## elementary step N2H4* → NH2NH* + H* on Rh(111) precovered with 1.3 cyclopentadienyl groups per nm², periodic surface cell of 1.57 square nanometres
rev-vdW-DF2 results
TS N···H distance (bond cleavage): 1.55 Å
absolute value of the transition-state imaginary frequency, frozen slab: 841 cm-1
q_ads(TS), net Bader charge: -0.03 e
ZPE difference between transition state and initial state: -0.22 eV

## NH3* → NH2* + H* on Ru(0001) already carrying 6.9 × 10¹⁴ CH3/cm², periodic surface cell of 1.02 square nanometres
rev-vdW-DF2 results
TS N···H distance (bond cleavage): 1.56 Å
absolute value of the transition-state imaginary frequency, frozen slab: 1134 cm-1
q_ads(TS), net Bader charge: -0.31 e
ZPE difference between transition state and initial state: -0.27 eV